amorphous oxide with a metal composition of In:Ga:Zn = 2:1:2, O atom (neighbours Ga at 1.83 Å (which has 5 O), Zn at 1.88 Å (4 O), In at 2.12 Å (6 O); 2.44 Å from the defect) at interstitial H (charge 0; as H on metal; nearest metals Zn at 1.7 Å, Zn at 2.0 Å, In at 3.1 Å, Ga at 3.1 Å and Zn at 3.3 Å) / HSE06 on r²SCAN geometries (remark: a learned potential made the glass; the structure isn't a minimum in HSE06; this form is never the stable one in HSE06) / net s spin on the atom (in its PAW sphere): 0.006 electrons / net p spin on the atom (in its PAW sphere): 0.152 electrons
alpha-TeO2, P at the Te position (P_{Te}) / G0W0 from r²SCAN + r²SCAN relaxation energies (remark: a charge may not be stable; the host's gap may be too narrow; the carriers probably lie mostly on the host's atoms; not converged with the cell's size; not checked against measurements) / transition level above valence band (+1/0): 2.54 eV / transition level above valence band (0/-1): 2.57 eV
clean NiAl(110) surface, surface Al atom (bonded to 6 Ni and 2 Al, and to N of the adsorbate; 0.3 Å above the adsorbate-free surface's top heavy atom) beside intact adsorbed NMe3, coverage 1.08 per nm² / RPBE ΔSCF on r²SCAN+rVV10 geometries (remark: its lab check passed, but had no case like this; its calibration, in a metal, may not carry over) / core-level Al 2p3/2 binding energy (from the Fermi level, calibrated to one measured line): 72.77 eV
regular O atom near the a-Al2O3/a-InGaZn4O7 interface, 2.2 Å into the amorphous InGaZn4O7 from interface 1, total charge +1, reaction: O-H → H on another O, sought towards the channel's middle / r²SCAN + transition-state theory with a kT/h prefactor (remark: one path at one site in one model; not checked against measurements) / log10 of the zero-point-corrected reverse rate per second (at 125 °C): 4.4 / log10 of the zero-point-corrected reverse rate per second (at 400 °C): 8.1
amorphous InGaZnO4 of low density (4.75 g/cm³), O atom (bonded to 4 In; 2.82 Å from the defect) at an O vacancy holding one H (charge +1; as H on metal; the missing O was bonded to 3 In; nearest metals In at 2.2 Å, In at 2.2 Å, In at 3.0 Å, Zn at 3.2 Å and In at 3.7 Å) / LAK on r²SCAN geometries (remark: such values missed their lab check; a learned potential made the glass) / quadrupole coupling C_Q of ¹⁷O: 1.96 MHz
Si2N2O (amorphous), reaction Si-N + NH3 → Si-NH2 + H-N of one molecule with one Si-N bond, at one 1.75 Å bond picked as typical, with the attacked Si bonded to 4 N, and the leaving N to 3 Si at angles of 90° and 151° to the bond / r²SCAN+rVV10 (remark: this method missed its lab check on reaction energies; a learned potential made the glass) / reaction energy (from the free gas and the empty glass, negative if favourable): 2.08 eV
(0001)-oriented GaN with OH (θ = 0.75) and H2O (θ = 0.25) on separate top Ga atoms, after Br-for-OH substitution at an areal density of 5.7 × 10¹⁴ cm⁻², 1.05 nm² cell / RPBE//r²SCAN+rVV10 (remark: a rebuilt layer, which a real surface needn't reach; the polar slab has an unscreened field; the starting surface has a lower form) / shift of the vacuum level from the unmodified surface (against the potential deep in the slab): 0.73 eV
Rh3W surface alloy on Rh(111), confined to the top layer / r²SCAN+rVV10 (remark: the slab's magnetism may be an artefact; the added element's arrangement is assumed) / work function: 5.3 eV
reaction SeO2(g) + e⁻ → SeO⁻(g) + O(g) / CCSD(T)//ωB97X-D3(BJ) (remark: not checked against measurements) / thermochemical threshold energy at 0 K: 2.80 eV
interstitial N in a stack of orthorhombic Hf0.5Zr0.5O2 between TiN(111) electrodes, 1.4 Å from the electrode's outer plane at interface 1, 6.3×10¹³ per cm² / HSE (remark: one site in one model; run without spin; not checked against measurements) / formation energy at the electrode's Fermi level (against N2 molecules): -3.72 eV
orthorhombic (Pca2_1) Hf0.5Zr0.5O2(001) ferroelectric capacitor with Ti-terminated TiN(111) electrodes at zero bias, 8 cation planes thick, ordered alloy, rock-salt TiN strained to fit the film, abrupt single-domain model, polarization counted from cubic fluorite, with 1/2 O removed for each outermost cation at its top interface, polarized away from the top interface / r²SCAN+rVV10 (remark: not checked against measurements; the film became distorted at an interface) / out-of-plane polarization in the film's middle as a share of the bulk's: 87 %
a bilayer of MoSSe (Se-Mo-S from the bottom) on MoSe2 in AbA CbC stacking, sites lettered from the bottom, anions in capitals, strained to a common lattice / HSE06 on r²SCAN+rVV10 geometries (remark: not checked against measurements) / calculated band gap: 1.7 eV